Computed values

1. ML BiOI on a 1T-TaS2 electrode: r2SCAN+rVV10 vacuum level with the sheet relative to that without it -0.123 eV
2. ML InSe on an Al(110) electrode: r2SCAN+rVV10 vacuum level with the sheet relative to that without it 0.268 eV
3. monolayer MoSe2 on 1T-TaSe2: r2SCAN+rVV10 vacuum level with the sheet relative to that without it -0.095 eV
4. ML HfSe2 on a Cu(100) electrode: r2SCAN+rVV10 vacuum level with the sheet relative to that without it 0.260 eV
5. ML arsenene on an Ir(110) electrode: r2SCAN+rVV10 (remark: the sheet didn't stay whole) vacuum level with the sheet relative to that without it -0.414 eV
6. ML MoSe2 on a Cu(110) electrode: r2SCAN+rVV10 vacuum level with the sheet relative to that without it -0.093 eV
7. monolayer MoTe2 on Mg(10-10): r2SCAN+rVV10 vacuum level with the sheet relative to that without it 0.412 eV
8. ML WSSe (S side down) on a Mg(10-10) electrode: r2SCAN+rVV10 vacuum level with the sheet relative to that without it 0.081 eV